First-principles data

cubic copper(I) tetracyanoborate [P4̄3m], +2.4% biaxial strain parallel to (111); HISS; computed smallest direct gap 5.557 eV